Simulation summary

At the GGA-PBEsol level, Si diffusion along the coincidence interface of Rh(111) with bcc Ta(110) (heterointerface cell of 6:5 surface cells at 19.5°, Ta lattice strained to fit by -0.4% and -2.4%) (remark: the same calculation in r2SCAN missed its lab check; an idealized interface; metastable, as the host can rebuild around the defect; may depend on the cell's width) shows an activation energy for migration of the Si–vacancy pair on Rh sites along [-101] of 1.08 eV and an activation energy for migration of the Si–vacancy pair on Rh sites along [1-21] of 1.08 eV.